Relaxed structures from a DFT study of the reaction MoI4* → MoI3* + I* on Mo(110) precovered with 3.6 C2H5 per nm²

They can include metastable forms and reference structures, such as a clean host or a free molecule. Learned potentials proposed many of the starting structures, and made any amorphous part.

A slab (C8H20Mo64), relaxed in rev-vdW-DF2 with the first 32 atoms held:
92
Lattice="10.9074 0 0 -3.6358 10.2836 0 0 0 25" pbc="T T F"
Mo 0 0 6
Mo 2.727 0 6
Mo 5.454 0 6
Mo 8.181 0 6
Mo -0.909 2.571 6
Mo 1.818 2.571 6
Mo 4.545 2.571 6
Mo 7.272 2.571 6
Mo -1.818 5.142 6
Mo 0.909 5.142 6
Mo 3.636 5.142 6
Mo 6.363 5.142 6
Mo -2.727 7.713 6
Mo 0 7.713 6
Mo 2.727 7.713 6
Mo 5.454 7.713 6
Mo 0.909 1.285 8.226
Mo 3.636 1.285 8.226
Mo 6.363 1.285 8.226
Mo 9.089 1.285 8.226
Mo 0 3.856 8.226
Mo 2.727 3.856 8.226
Mo 5.454 3.856 8.226
Mo 8.181 3.856 8.226
Mo -0.909 6.427 8.226
Mo 1.818 6.427 8.226
Mo 4.545 6.427 8.226
Mo 7.272 6.427 8.226
Mo -1.818 8.998 8.226
Mo 0.909 8.998 8.226
Mo 3.636 8.998 8.226
Mo 6.363 8.998 8.226
Mo 2.732 0.003 10.447
Mo -0.903 2.568 10.448
Mo 0.916 5.147 10.446
Mo 4.53 10.277 10.43
Mo 0.003 0.007 10.484
Mo 5.446 -0.001 10.458
Mo 1.818 2.575 10.495
Mo 4.527 2.573 10.461
Mo 7.27 2.574 10.463
Mo 3.638 5.13 10.483
Mo 6.37 5.118 10.454
Mo 9.078 5.153 10.477
Mo -0.001 7.718 10.452
Mo 2.729 7.713 10.452
Mo 5.465 7.696 10.481
Mo 8.173 7.718 10.46
Mo 6.433 1.25 12.573
Mo 3.665 1.294 12.612
Mo 9.065 1.323 12.626
Mo -0.046 3.86 12.612
Mo 8.127 3.901 12.64
Mo -0.843 6.373 12.603
Mo 1.796 6.454 12.588
Mo 4.504 6.486 12.581
Mo -1.783 8.927 12.597
Mo 0.913 9.005 12.615
Mo 3.618 9.004 12.625
Mo 6.281 9.018 12.611
Mo 0.884 1.278 12.658
Mo 2.773 3.869 12.694
Mo 5.481 3.883 12.666
Mo 7.286 6.509 12.737
C -0.354 2.133 14.357
C 7.58 8.197 14.39
C 3.848 2.925 14.475
C 7.059 4.655 14.457
H -2.324 8.787 14.474
H 6.797 9.055 14.498
H 1.444 0.792 14.642
H 9.489 1.834 14.629
H 2.108 4.361 14.642
H 5.957 4.499 14.647
H 7.087 5.772 14.63
H 3.627 1.84 14.722
H -0.312 3.224 14.664
H 4.893 3.032 14.819
C 0.601 1.312 15.219
C 2.939 3.865 15.26
H 8.865 4.31 15.648
H 0.074 0.493 15.728
H 7.71 2.95 15.664
C 7.796 4.047 15.666
H 3.507 4.709 15.674
C 7.53 7.636 15.833
H 1.133 1.918 15.964
H 8.317 6.885 15.993
H 6.549 7.185 16.045
H 2.379 3.372 16.068
H 7.38 4.418 16.62
H 7.691 8.442 16.572
